* K2NaCdF6 (space group I4/m), Hg substituting for Cd, 1 in 4: rMS-RPBEl electronic density of states near the Fermi level (within about 0.4 eV) 0.529 states/eV per atom
* Pt3Au2 (space group P-3m1), neutral C interstitial, 35-atom cell: BLYP electronic density of states near the Fermi level (within about 0.4 eV) 0.757 states/eV per atom